Calculations on a surface Zr atom (bonded to 6 O and H; 1.8 Å below the adsorbate-free surface's top heavy atom) beside intact adsorbed SiH2(NEt2)2 on hydroxylated monoclinic ZrO2(-111), with 4.5 bridging OH per nm² (coverage 0.75 per nm²) with PBEsol ΔSCF on r2SCAN+rVV10 geometries (remark: its lab check passed, but had no case like this; a bond of the surface opens; less sure for a transition metal in a compound) yield a XPS chemical shift of Zr 3d5/2 from the substrate component of 0.08 eV.
Calculations on a Zr atom (in a molecule with no bond to the surface; bonded to 4 N) of intact adsorbed Zr(NMe2)4 on α-cristobalite SiO2(101) with 2.4 OSiMe3 and 2.4 OH per nm² (coverage 0.61 per nm²) with PBEsol ΔSCF on r2SCAN+rVV10 geometries (remark: not checked against measurements; one of several forms of this termination; less sure for a transition metal in a compound) yield a core-level binding-energy shift of Zr 3d5/2 with respect to Zr bonded to 4 N in Zr(NMe2)4 vapor of -0.66 eV.
With HSE06 ΔSCF on r2SCAN+rVV10 geometries, we obtain for a Zr atom (bonded to 4 N, and to N of the surface) of intact adsorbed Zr(NMe2)4 on Si(100)-(2×1) with every dimer capped by one NH₂ and one H, the NH₂ groups aligned on one side of the row (coverage 0.85 per nm²) (remark: not checked against measurements; less sure for a transition metal in a compound) a core-level binding-energy shift of Zr 3d5/2 with respect to Zr bonded to 4 N in Zr(NMe2)4 vapor of -1.00 eV.